Computed values

Q: What does r2SCAN give for MnCu₃Au₁₂ (P4/mmm)?
A: The atomic volume is 16.4 Å3/atom.

Task: estimate the r2SCAN result for CaAu5In2 (Immm).
Answer: average Ca Bader charge 1.48 e, average Au Bader charge -0.61 e and average In Bader charge 0.79 e

Task: estimate the r2SCAN result for Ba₃Pt₃Ga₈ (Immm).
Answer: total DOS at the Fermi energy calculated with SOC 0.26 per eV per atom

Task: estimate the r²SCAN+rVV10 result for In2GaAs3 (I-4m2).
Answer: electron effective mass in the ab plane 0.026 m_e and electron effective mass along c 0.035 m_e

Q: What does r2SCAN give for DyCo₆Ge₆ (P6/mmm)?
A: The interband contribution to ε2 at 0.5 eV is 65, the interband contribution to ε2 at 0.75 eV is 56, the interband contribution to ε2 at 1 eV is 39, the interband contribution to ε2 at 1.25 eV is 30, the interband contribution to ε2 at 1.5 eV is 24 and the interband contribution to ε2 at 2 eV is 16.

Q: What does r²SCAN+rVV10 give for CsRbTl₂Cl₈ (I4̄)?
A: The Vzz at the Cs nucleus is 0.36 ×10²¹ V/m², the asymmetry parameter of the electric field gradient at Cs is 0.00, the abs(CQ) for Cs is 0.030 MHz, the highest-frequency Cs NQR line is 0.006 MHz, the Vzz at the Rb nucleus is 0.30 ×10²¹ V/m² and the asymmetry parameter of the electric field gradient at Rb is 0.00.

Q: What does r²SCAN+rVV10 give for ZnSeO₃·H₂O (P2₁/c)?
A: The Vzz at the Zn nucleus is -1.31 ×10²¹ V/m², the asymmetry parameter of the electric field gradient at Zn is 0.32, the abs(CQ) for Zn is 3.87 MHz, the highest-frequency Zn NQR line is 1.14 MHz, the Vzz at the Se nucleus is -36.2 ×10²¹ V/m² and the asymmetry parameter of the electric field gradient at Se is 0.06.

Q: What does r²SCAN+rVV10 give for FrMnP (P4/nmm)?
A: The average volume of francium atoms by Bader partitioning is 41.0 Å3, the average volume of manganese atoms by Bader partitioning is 13.5 Å3 and the average volume of phosphorus atoms by Bader partitioning is 29.4 Å3.

Q: What does r²SCAN+rVV10 shifted to the HSE06 gap give for K₂CdHfSe₄ (P2/m)?
A: The refractive index at 589 nm normal to the ab plane is 2.53, the refractive index along the b axis at 589 nm is 2.91 and the refractive index n along [100] at λ = 589 nm is 3.01.

Q: What does r2SCAN give for Tl3Mg2US6 (C2/m)?
A: The atomic volume is 24.0 Å3/atom.

Q: What does r2SCAN give for CaY₂GeC (P4/mmm)?
A: The minimum calcium–carbon bond distance d_min is 2.42 Å, the minimum yttrium–carbon bond distance d_min is 2.42 Å and the minimum yttrium–germanium bond distance d_min is 3.42 Å.

Q: What does HSE06 give for Tl₃CeY₂S₆ (C2/m)?
A: The calculated VBM–CBM gap is 2.28 eV.

Q: What does r2SCAN give for Sc₂CoAu (P4/mmm)?
A: The DOS at EF is 0.43 per eV per atom.

Task: estimate the r2SCAN result for CaPt₂Al (Pmmn).
Answer: interband contribution to ε2 at 3 eV 9.3 and interband contribution to ε2 at 5 eV 4.3

Q: What does r²SCAN+rVV10 shifted to the HSE06 gap give for Rb₂Cr₂TiSe₆ (C2/m)?
A: The refractive index n along [100] at λ = 589 nm is 2.83, the refractive index along the b axis at 589 nm is 2.88 and the refractive index at 589 nm normal to the ab plane is 2.78.

Task: estimate the r2SCAN result for Sr₃Ag₂In₇ (R3̄m).
Answer: Sr 4d partial density of states at the Fermi level per eV per Sr atom 0.43, Ag 4d partial density of states at the Fermi level per eV per Ag atom 0.040, In 5s partial density of states at the Fermi level per eV per In atom 0.066 and In 5p partial density of states at the Fermi level per eV per In atom 0.36